VZrS3Te in P3m1 / HSE03 / magnetic moment 0.24 μB/atom
ZnS in R3m, on the lattice of ZnSe / PBEsol / calculated min. direct gap 1.496 eV [observed: unstrained ZnS (sphalerite, F-43m): band gap = 3.54 eV (298 K)]
SrMgTi2SnO8 in Cm / PBEsol / lowest zone-centre optic mode frequency (negative when imaginary) 37.36 cm^-1 / relative permittivity ε_r (electronic contribution, averaged over directions) 4.484 / static refractive index n(0) averaged over directions 2.118
ordered Ba2Al0.5Ga1.5O5 in Fmm2 / MACE-MPA-0 (machine-learned potential) / formation enthalpy -2.45 eV atom⁻¹
ScZrRh2 in P4/mmm / MACE-MPA-0 (machine-learned potential) / lowest zone-centre optic mode frequency (negative when imaginary) 100.8 cm^-1
Sr2AlAsO6 in Fm-3m, +2% uniaxial strain along [111], other dimensions held / r²SCAN / static dielectric constant ε_0 19.1
Zr3Ti3Te4 in Amm2 / r2SCAN+D3(BJ) / formation enthalpy -0.71 eV atom⁻¹
Mg2BeS3 in Cc, +4.5% shear strain between [010] and [001] / r²SCAN / ⟨d_NN⟩ 2.231 Å / shortest S–neighbor distance in the first coordination shell 2.112 Å / maximum first-shell bond length around sulfur 2.192 Å
Ta2SiP in P4mm, on the lattice of W2SiP / PBEsol / ab-plane ρ × λ 9.456 10⁻¹⁶ Ω m² / bulk resistivity × MFP, c direction 23.46 10⁻¹⁶ Ω m²
TiTaMo2 in Pmmm / PBEsol / average DOS within approximately ±0.2 eV of the Fermi level 1.150 states/eV per atom / Fermi velocity averaged over the Fermi surface 4.659 10⁵ m/s / shear modulus (VRH average) 60.19 GPa / Hill-averaged Young's modulus 165.1 GPa / ħω_p (directional average) 7.557 eV / directionally averaged resistivity–mean free path product 5.087 10⁻¹⁶ Ω m²
RhAsSe in P2_13, at 10 GPa / HSE06 / unit-cell edge length a 5.819 Å / crystallographic density D_x 8.659 g/cm^3 / ⟨d_NN⟩ 2.391 Å [observed: RhAsSe (pyrite-type derivative) at ambient pressure: density = 8.16 g/cm³ (298 K, X-ray density)]
AlSiCN in P3m1 / r²SCAN / lowest zone-centre optic mode frequency (negative when imaginary) 258.3 cm^-1 / Tr(κ_L)/3 at 300 K 303.8 W/mK / κ_L perpendicular to c at 300 K 336.9 W/mK / κ_L along the c axis at 300 K 237.5 W/mK / mean κ_lat of the monoisotopic crystal at T = 300 K 313.5 W/mK
TaNb2W3C3 in P3m1 / r²SCAN / unit-cell edge length a 3.093 Å / lattice constant c 14.32 Å / crystallographic density D_x 13.35 g/cm^3 / ⟨d_NN⟩ 2.145 Å
Ba2In2O5 in Ima2 / r²SCAN / static dielectric constant ε_0 14.3
Na3AgBr3I in Pm-3m / PET-OMAD-S (machine-learned potential) / shear modulus (VRH average) 11.52 GPa / Hill-averaged Young's modulus 29.87 GPa / C11 48.18 GPa / C12 12.54 GPa / C44 8.54 GPa / maximum zone-centre vibrational frequency of the computational cell 206.2 cm^-1
ScSO in Cmce / PBEsol (remark: doubtful) / relative permittivity ε_r (electronic contribution, averaged over directions) 8.641 / static refractive index n(0) averaged over directions 2.939
Ag3PS4 in I-42m / BEEF-vdW / formation enthalpy -0.22 eV atom⁻¹
TiZr2S2Se4 in C2/m, +0.75% biaxial strain in the (010) plane / GFN1-xTB (tight binding) (remark: doubtful: it relaxed to a cell whose proportions differ from the given one's by over 8%) / average DOS within approximately ±0.2 eV of the Fermi level 1.107 states/eV per atom / mean in-plane normal stress in the tension-positive convention 0.601 GPa
ordered MgSiP0.5Sb1.5 in C2 / r²SCAN / electron effective mass 0.30 m_0
YPtAl in P-62m / PBEsol / bulk modulus K 120 GPa
Cu2InGaS4 in I-4 / PET-OMAD-S+D3(BJ) (machine-learned potential) / volume 18.9 Å³ per atom
Nb4Ru in Fmmm / PET-OMat-S (machine-learned potential) (remark: without LO-TO splitting) / top zone-centre optical mode 212 cm^-1
AgCu in P4/nmm / r2SCAN+SOC / calculated E_g 0.00 eV
HfTaTi4 in C2/m / HSE06 / average DOS within approximately ±0.4 eV of the Fermi level 0.772 states/eV per atom